formula; symmetry; method; mean atomic volume [Å³ per atom]
monoclinic VMnAs₂Br₂; Pm; GGA-PBEsol; 20.1
orthorhombic MoGeSi; Cmcm; GGA-PBE; 14.5